Computed values

According to HSE06, Al6N5P in P31m (-2.4% biaxial strain in the (0001) plane) has a theoretical smallest direct gap of 4.528 eV.
At the PBE0 level, Cd2SeTe in P-4m2 (-2.25% uniaxial strain along [001]) shows a theoretical smallest direct gap of 1.763 eV.
According to sX-LDA, GeSi3 in P-4m2 (+1.5% biaxial strain in the (001) plane) has a theoretical smallest direct gap of 0.680 eV.
At the TPSSh level, BeCdSi2As4 in I-4 (-0.75% uniaxial strain along [001]) shows a theoretical smallest direct gap of 1.788 eV, an energy relative to the unstrained cell of 0.312 meV/atom and a uniaxial stress, positive in tension of -0.586 GPa.